DFT results

reaction VOBr3(g) + e⁻ → VBr3⁺(g) + O⁻(g) + e⁻
functional: PBE0-D3(BJ)//ωB97X-D3(BJ)
remark: not checked against measurements
thermochemical onset at 0 K: 12.82 eV

gas-phase dissociative electron attachment e⁻ + BH2Me → BH2 + CH3⁻
functional: r2SCAN-D4//ωB97X-D3(BJ)
remark: not checked against measurements
thermochemical onset at 0 K: 4.34 eV

gas-phase dissociative ionization e⁻ + HNiPr2 → NHiPr⁺ (rearranged) + iPr + 2 e⁻, parent molecule: diisopropylamine
functional: CCSD(T)//ωB97X-D3(BJ)
thermochemical onset at 0 K: 8.35 eV

gas-phase dissociative ionization e⁻ + GaH2(OMe) → GaH2⁺ + OCH3 + 2 e⁻
functional: B2GP-PLYP-D3(BJ)//ωB97X-D3(BJ)
remark: not checked against measurements
thermochemical onset at 0 K: 11.03 eV

Pd⁺ + H + 2e⁻ channel of gas-phase PdH electron ionization
functional: r2SCAN-D4//ωB97X-D3(BJ)
remark: not checked against measurements; includes a large, rough spin-orbit shift
thermochemical onset at 0 K: 10.96 eV

gas-phase ion-pair formation e⁻ + SnCp(OH) → Sn(OH)⁺ + Cp⁻ + e⁻
functional: CCSD(T)//ωB97X-D3(BJ)
remark: not checked against measurements
thermochemical onset at 0 K: 7.65 eV

gas-phase dissociative ionization e⁻ + AlMe2 → AlMe⁺ + CH3 + 2 e⁻
functional: PBE0-D3(BJ)//ωB97X-D3(BJ)
remark: not checked against measurements
thermochemical onset at 0 K: 9.62 eV

the gas-phase dissociative ionization e⁻ + MnF → Mn⁺ + F + 2 e⁻
functional: PBE0-D3(BJ)//ωB97X-D3(BJ)
remark: not checked against measurements
thermochemical onset at 0 K: 11.86 eV

gas-phase reaction e + CrOCl2 → CrCl2 + O⁺ + 2e
functional: PBE0-D3(BJ)//ωB97X-D3(BJ)
remark: not checked against measurements
thermochemical onset at 0 K: 18.28 eV

the gas-phase ion-pair formation e⁻ + CrO3 → CrO2⁺ + O⁻ + e⁻
functional: ωB97M-V//ωB97X-D3(BJ)
remark: not checked against measurements; unsure, as CCSD(T) disagrees
thermochemical onset at 0 K: 12.30 eV

gas-phase dissociative ionization e⁻ + GeMe2Cl2 → GeMeCl2⁺ + CH3 + 2 e⁻
functional: r2SCAN-D4//ωB97X-D3(BJ)
remark: not checked against measurements
thermochemical onset at 0 K: 10.83 eV

ionizing electron–W(CO)3(PH3) collision producing W(CO)3 + PH3⁺ + 2e in the gas phase
functional: PBE0-D3(BJ)//ωB97X-D3(BJ)
remark: not checked against measurements
thermochemical onset at 0 K: 11.36 eV

gas-phase ion-pair dissociation e⁻ + WCl5(SH) → WCl4(SH)⁺ (rearranged) + Cl⁻ + e⁻
functional: PBE0-D3(BJ)//ωB97X-D3(BJ)
remark: not checked against measurements
thermochemical onset at 0 K: 6.46 eV

gas-phase dissociative ionization e⁻ + Mo(EtCp)2 → Mo(EtCp)⁺ (rearranged) + EtCp + 2 e⁻
functional: r2SCAN-D4//ωB97X-D3(BJ)
remark: not checked against measurements
thermochemical onset at 0 K: 10.86 eV

gas-phase ion-pair process e⁻ + RhCl(NH2) → RhCl⁺ + NH2⁻ + e⁻
functional: ωB97M-V//ωB97X-D3(BJ)
remark: not checked against measurements; a ground state's spin is unsure
thermochemical onset at 0 K: 10.72 eV

gas-phase DI channel e⁻ + GaFI2 → 2e⁻ + GaI2⁺ + F
functional: r2SCAN-D4//ωB97X-D3(BJ)
remark: not checked against measurements
thermochemical onset at 0 K: 12.49 eV

gas-phase ion-pair formation e⁻ + OsMe3 → OsMe2⁺ + CH3⁻ + e⁻
functional: PBE0-D3(BJ)//ωB97X-D3(BJ)
remark: not checked against measurements
thermochemical onset at 0 K: 10.15 eV

gas-phase dissociative electron attachment e⁻ + CoH(chd) → Co(chd)⁻ + H, chd: 1,3-cyclohexadiene
functional: ωB97M-V//ωB97X-D3(BJ)
remark: not checked against measurements; a ground state's spin is unsure
thermochemical onset at 0 K: 2.76 eV

the gas-phase dissociative electron attachment e⁻ + GeH3(NMe2) → GeH2(NMe2) + H⁻
functional: r2SCAN-D4//ωB97X-D3(BJ)
remark: not checked against measurements
thermochemical onset at 0 K: 2.50 eV

gas-phase reaction e + MoO2FCl → MoOFCl + O⁺ + 2e
functional: PBE0-D3(BJ)//ωB97X-D3(BJ)
remark: not checked against measurements
thermochemical onset at 0 K: 19.81 eV

gas-phase dissociative ionization e⁻ + SiMe(OMe) → SiMe + OCH3⁺ (rearranged) + 2 e⁻
functional: CCSD(T)//ωB97X-D3(BJ)
remark: not checked against measurements
thermochemical onset at 0 K: 11.90 eV

gas-phase ion-pair formation e⁻ + Mo(EtCp)(CO) → Mo(EtCp)⁻ + CO⁺ + e⁻
functional: r2SCAN-D4//ωB97X-D3(BJ)
remark: not checked against measurements
thermochemical onset at 0 K: 15.25 eV

reaction BF(OH2)(g) + e⁻ → B(OH2)⁺(g) + F⁻(g) + e⁻
functional: ωB97M-V//ωB97X-D3(BJ)
remark: not checked against measurements; the neutral has a lower form
thermochemical onset at 0 K: 10.47 eV

gas-phase dissociative electron attachment e⁻ + RuCpCl(CO)2 → RuCl(CO)2 + Cp⁻
functional: PBE0-D3(BJ)//ωB97X-D3(BJ)
remark: not checked against measurements
thermochemical onset at 0 K: 1.59 eV